Calculated properties

Formula; Case; Functional; Remark; Shortest Ru–Ru bond length [angstrom]; Largest bonded Ru–Ru distance [angstrom]; Distance from surface Ru to the bonded F atom of the adsorbate [angstrom]
Ru(0001)-(2×2) with 0.25 ML of O in hcp sites; "surface Ru atom (bonded to 9 Ru, and to F of the adsorbate; 1.2 Å below the adsorbate-free surface's top heavy atom; one of 3 alike) beside reacted CF (split into CO (with O from the slab, on Ru) and F (on Ru)), adsorbate coverage of 0.99 per nm²"; r2SCAN+rVV10; other products may be lower; 2.56; 2.75; 2.28